Simulation summary

A surface Hf atom (bonded to 6 O, and to S of the adsorbate; 3.3 Å below the adsorbate-free surface's top heavy atom) beside intact adsorbed BuSH on amorphous HfO2 with 6.7 OH per nm² (coverage 0.84 per nm²) was studied in PBEsol ΔSCF on r2SCAN+rVV10 geometries (remark: its lab check passed, but had no case like this; one small patch, and a learned potential made the glass; less sure for a transition metal in a compound), where its hafnium 4f7/2 core-electron binding energy shift (ΔCEBE) from the same level in the substrate equals 0.18 eV.
Within r2SCAN ΔSCF on r2SCAN+rVV10 geometries, a Hf atom (in C11H13Hf; bonded to 11 C, and to O of the surface) of reacted HfCp2Me2 (split into C11H13Hf (on O) and CH3 (on Si)) on dried amorphous SiO2, with strained, exposed Si and 1.4 free OH per nm² (coverage 0.69 per nm²) (remark: not checked against measurements; one small patch, and a learned potential made the glass; the surface is metastable, as it has a lower form; other products may be lower; less sure for a transition metal in a compound) is found to have a core-level Hf 4f7/2 binding-energy shift (relative to Hf bonded to 12 C in gaseous HfCp2Me2) of 0.42 eV, an initial-state part of the Hf 4f7/2 shift (relative to Hf bonded to 12 C in gaseous HfCp2Me2) of 0.93 eV and a final-state (screening) part of the Hf 4f7/2 shift (relative to Hf bonded to 12 C in gaseous HfCp2Me2) of -0.51 eV.